[r2SCAN+rVV10] Cs₃CuCl₅ (space group Ibam, No. 72): elastic shear modulus = 8.2 GPa, E = 20.8 GPa, Poisson ratio (ν) = 0.27, density ρ = 3.55 g/cm³, B = 15.0 GPa, universal anisotropy index (5G_V/G_R + K_V/K_R − 6) = 0.45
[r2SCAN+U] strontium copper borate (space group I4̄2m, No. 121): maximum integrated spin magnetization within an atomic sphere = 0.68 μ_B, mean spin-splitting energy over the uppermost 1 eV of the occupied bands = 0.043 eV, average spin splitting in the lowest 1 eV of unoccupied states = 0.018 eV, altermagnetic stabilisation energy, min E_other − min E_AM = 0.1 meV per magnetic atom